Compound  Space group  System  Functional  Average isomer shift relative to Ir metal [mm/s]
CeIr₂Si  I4₁/amd  193Ir Mössbauer effect  r2SCAN meta-GGA  1.07
CoIr5Al6  Cmmm  193Ir Mössbauer spectrum  r2SCAN meta-GGA  -0.26
Fe₅Ir₆Ga  Cmmm  193Ir Mössbauer effect  r2SCAN meta-GGA  -0.20
Ba₂SrIr₃O₁₂  Cm  193Ir Mössbauer effect  r2SCAN meta-GGA  0.74
MgIr  Cmmm  193Ir Mössbauer spectrum  r2SCAN meta-GGA  0.04
MgHf₃Ir₄  R3̄m  193Ir Mössbauer effect  r2SCAN meta-GGA  1.03
Ti₂Ir₃Pt₃  Pmmm  193Ir Mössbauer effect  r2SCAN meta-GGA  0.31
BaIr₄S₈  C2/m  193Ir Mössbauer effect  r2SCAN meta-GGA  -0.49
La6CoIr2Pd  R3  193Ir Mössbauer spectrum  r2SCAN meta-GGA  3.48
CoIr₃Ga₄  I4/mmm  193Ir Mössbauer effect  r2SCAN meta-GGA  -0.85
Sc₂Ir₁₂P₇  P6̄  193Ir Mössbauer effect  r2SCAN meta-GGA  -0.77
Ba₄LuIr₃O₁₂  R3̄m  193Ir Mössbauer effect  r2SCAN meta-GGA  -0.57
Zr₄Ir₃Pd  Pm  193Ir Mössbauer effect  r2SCAN meta-GGA  1.96
Sr₂NiIr₃As₄  P4̄m2  193Ir Mössbauer effect  r2SCAN meta-GGA  -0.04
Rh7Ir4Pt  P-1  193Ir Mössbauer spectrum  r2SCAN meta-GGA  0.50
VRh₂Ir₈  C2/m  193Ir Mössbauer effect  r2SCAN meta-GGA  0.44
MnIr₂  Cm  193Ir Mössbauer effect  r2SCAN meta-GGA  0.36
BaIr₂Si₉  C2/c  193Ir Mössbauer effect  r2SCAN meta-GGA  0.25
ThIr₂Si₂  P4/nmm  193Ir Mössbauer effect  r2SCAN meta-GGA  0.55
RuIr₃Cu₂B₃  Amm2  193Ir Mössbauer effect  r2SCAN meta-GGA  -0.36
Ca₂Ir₄Ga₃Al  P4̄m2  193Ir Mössbauer effect  r2SCAN meta-GGA  0.60
NdIr₅  P6/mmm  193Ir Mössbauer effect  r2SCAN meta-GGA  0.76
Mg3Ir5B2  P4/mbm  193Ir Mössbauer spectrum  r2SCAN meta-GGA  -0.30
CaIrInSn  Amm2  193Ir Mössbauer effect  r2SCAN meta-GGA  0.04